crystal & method & remark & relative energy of substitutional Sc, referenced to the most stable Sc state there [eV] & energy of the Sc–vacancy pair on the Rh lattice sites above the Sc ground-state configuration there [eV] \\
\hline
Sc diffusion in bulk Rh & DFT (PBEsol) & the same calculation in r2SCAN missed its lab check & 0.00 & 1.92 \\